Calculated properties

When the reaction O-SiHCl2* + N2O → O-SiCl2(OH)* + N2 (oxidant's insertion; following O-H* + SiHCl3 → O-SiHCl2* + HCl; the grafted Si is bonded to one O of the surface) on SiO2(101) (α-cristobalite, 4.9 single silanols/nm²) (1.63 nm² cell) is calculated with transition-state theory on HSE06-D3(BJ)//r2SCAN+rVV10 with a ωB97M-V cluster correction (remark: not checked against measurements), the decadic logarithm of the unimolecular rate constant (s⁻¹) for reaction of the adsorbed complex at 300 °C is -5.0 and the decadic logarithm of the unimolecular rate constant (s⁻¹) for reaction of the adsorbed complex at 400 °C is -2.4.